crystal; space group; system; functional; remark; result
Pd3 V1; Pm-3m; silver dopant on a vanadium site, 1 in 8; DFT-r2SCAN; doubtful; net spin moment of the cell 9.05 μB
Ruddlesden-Popper Ba2ZrO4; -; phosphorus dopant on an oxygen site (next to 2 Zr), 1 in 20; DFT-HSE06; -; "net spin moment of the cell 1 μB; largest spin moment on one atom 0.476 μB"
MgAg2SiS4; I-42m; neutral Mg-on-Si antisite, 32-atom cell; TASK; doubtful: the moment doesn't fit the electron count, so bands are partly filled on this k-mesh; "net spin moment of the cell 1.619 μB; largest spin moment on one atom 0.104 μB"
NpAsS; P4/nmm; neutral S-on-As antisite, 24-atom cell; DFT-HSE06; doubtful; net spin moment of the cell 30.59 μB
Ag1 In1 O4 Pt1; Imma; lead dopant on an indium site, 1 in 4; DFT (LDA); doubtful; "net spin moment of the cell 0.002 μB; largest spin moment on one atom 0.000 μB"
N2 Ni1 S2; C2/m; neutral vacancy on the nitrogen sublattice, 35-atom cell; DFT (LDA); doubtful; "net spin moment of the cell 0.000 μB; largest spin moment on one atom 0.000 μB"
F2 O2 Pd1; P-1; neutral vacancy on the fluorine sublattice (site 2 of 2), 30-atom cell; rMS-RPBEl; -; "net spin moment of the cell 1.001 μB; largest spin moment on one atom 0.161 μB"
As1 Mg1 Na1 O4; I-4; molybdenum dopant on an arsenic site, 1 in 5; DFT-r2SCAN; -; net spin moment of the cell 1 μB